As1 Fr2 I6 Na1 [#225]; r2SCAN; ε_∞: 4.60
ordered SrBiI0.5Br0.5 [#129]; r2SCAN, from the optical spectrum; free-carrier plasma energy: 4.27 eV
Mg2MnCrTe4 [C2]; r2SCAN+rVV10 (remark: the magnetic order is undecided); total magnetic moment per atom: 0.12 μB/atom
LiWO3(OH)·H2O [#4]; r2SCAN+rVV10; volume per atom: 9.4 Å^3/atom
B1 Mg1 Na1 O3 [#15]; r2SCAN; ΔE_f: -2.62 eV atom⁻¹
NaHoS2 [R-3m]; r2SCAN+rVV10; electron effective mass m*: 0.52 m_0
B2 TiTc; r2SCAN; r2SCAN square-wire resistivity ρ (w = 8 nm, T = 300 K): 15.4 micro-ohm cm
Hg2 Na3 Pb2 Tb1 [#42]; r2SCAN; ΔE vs. competing phases: 5 meV/atom; DOS(E_F): 0.26 per eV per atom
Co2 In1 Sc2 [#127]; r2SCAN, from the Fermi surface; directionally averaged Drude plasma energy: 3.02 eV
Au1 B4 Cu3 Se8 [#81]; r2SCAN, of the electrons alone, at long wavelengths; linear birefringence: 0.071; index of refraction: 3.059
O6 Sr3 W1 [#14]; G0W0 with spin-orbit coupling; calculated VBM–CBM gap: 5.06 eV
In2 Mg1 Na1 [#129]; r2SCAN; volume per atom: 24.8 Å^3/atom
Mn1 Se1 [#194]; r2SCAN+rVV10; largest site-resolved magnetic moment: 4.33 Bohr magnetons; magnetisation μ_0M: 0.00 T; ferromagnetic stabilization energy relative to the lowest competing magnetic order: -138 meV per magnetic atom
Br6 Cu1 Na2 Sb1 [#146]; r2SCAN+rVV10; highest piezoelectric coupling k² for thickness-longitudinal vibration: 3.1 %; maximum longitudinal piezoelectric strain coefficient: 15.4 pC/N; maximum longitudinal piezoelectric stress coefficient: 0.23 C m⁻²; maximum piezoelectric voltage constant g_33: 210.0 mV m/N; hydrostatic piezoelectric strain constant: 6.0 pC/N; largest shear piezoelectric strain constant: 18.8 pC/N
ordered AgGaTe0.5Se1.5 [#5]; HSE06+D3; total magnetic moment per atom: 0.00 μB/atom
Au1 Li1 S1 [#70]; HSE06; calculated VBM–CBM gap: 2.22 eV